Simulation summary

cubic Ti-Au-In compound TiAuIn in F-43m, (100) surface plane, Au-terminated, with TiIn beneath, from the bulk band edges
functional: DFT (r2SCAN)
conduction band minimum below the vacuum level: 4.3 eV

tetragonal zirconium titanium oxide Zr3TiO8 in I-42m, Zr-on-Ti antisite defect, growth conditions giving the lowest defect formation energy
functional: r2SCAN with HSE06 band edges
defect formation energy at the valence band maximum (q = +2): -1.46 eV
defect formation energy at the valence band maximum (q = 0): 0.20 eV

CoPdMnAl in Fm-3m, chemically disordered alloy
functional: DFT (r2SCAN)
average cobalt–manganese nearest-neighbour (NN) separation: 2.53 Å
average cobalt–aluminum nearest-neighbour (NN) separation: 2.54 Å
average palladium–manganese nearest-neighbour (NN) separation: 2.62 Å
average palladium–aluminum nearest-neighbour (NN) separation: 2.61 Å

tetragonal Sr3AlO4F in I4/mcm, (112) surface plane, terminated by half a plane of Sr4O2, with 2 O beneath
functional: DFT (r2SCAN)
outward shift δz of outer O atoms with respect to mid-slab: -0.22 Å

monoclinic hafnium zirconate in Pc, pair made of La incorporated on the Zr sublattice and Sr incorporated on the Hf sublattice, ordered alloy
functional: hybrid DFT (HSE06)
total spin moment for q = 0: 1 Bohr magnetons
total spin moment for q = -1: 0 Bohr magnetons
total spin moment for q = -3: 0 Bohr magnetons

tetragonal Be2SnGeP4 in I-4, Al incorporated on the Ge sublattice
functional: hybrid DFT (HSE06)
ε(0/-) − Ev: 0.04 eV
Ec − ε(0/-): 1.59 eV

Sr3GaN3 in P63/m, (10-10) surface, ending in Sr over N and Sr, from the bulk band edges
functional: DFT (r2SCAN)
conduction band minimum below the vacuum level: 2.2 eV

monoclinic barium hafnium oxide Ba2Hf3O8 in C2/m, (31-1) surface plane, O-terminated, with O and Hf beneath, from the bulk band edges
functional: DFT (r2SCAN)
ionization energy: 6.2 eV

monoclinic sodium zinc orthophosphate in P2_1/c, Pm incorporated on the Na sublattice
functional: hybrid DFT (HSE06)
remark: further charges may be stable; 4f levels left out
ε(2+/0) − Ev: 4.58 eV
Ec − ε(2+/0): 1.29 eV

monoclinic HfO2 in P21/c, Sr on Hf's site next to a vacancy of O
functional: hybrid DFT (HSE06)
E_bind (EF = Ev + Eg/2, > 0 is attractive): 1.98 eV
E_bind (n-type limit, EF = Ec, > 0 is attractive): -0.06 eV

rhombohedral Sr-Pt-Al compound Sr2PtAl in R3m
functional: r2SCAN+rVV10
layer strain upon isolation from the bulk: 2.2 %
basal spacing of the crystal: 8.29 Å
min. interlayer contact length: 4.67 Å

cubic Zn4Te3Se in P-43m, Zn diffusion via vacancies, ion charge: 2, path: the easiest
functional: HSE06 on a learned potential's paths
E_mig: 1.15 eV

bixbyite In2O3 in Ia-3, Ga on In's site next to Ga on In's site
functional: DFT (r2SCAN)
E_bind (Ga_In⁰ + Ga_In⁰ -> (Ga_In-Ga_In)⁰, > 0 is attractive): -0.14 eV

orthorhombic Co2(TeO3)F2 in Pnma, (010) surface plane, terminated by half a plane of TeO, with O beneath
functional: r2SCAN+U
outward shift δz of outer Te atoms with respect to mid-slab: -0.21 Å
outward shift δz of outer O atoms with respect to mid-slab: -0.14 Å

rhombohedral gallium aluminum oxide GaAl7O12 in R-3, N incorporated on the O sublattice, on the 18f position with (x, y, z) = (0.0, 0.16, 0.25)
functional: r2SCAN with HSE06 band edges
PL FWHM (300 K, electron capture, initial charge 0): 0.80 eV

monoclinic CZSiS in Pc, S-site vacancy, under growth conditions most conducive to the defect, on the 2a site at (0.62, 0.14, 0.99)
functional: r2SCAN with HSE06 band edges
defect formation energy at the valence band maximum (q = +2): 1.06 eV
defect formation energy at the valence band maximum (q = +1): 1.99 eV
defect formation energy at the valence band maximum (q = 0): 2.03 eV
defect formation energy at the valence band maximum (q = -1): 4.04 eV
defect formation energy at the valence band maximum (q = -2): 6.41 eV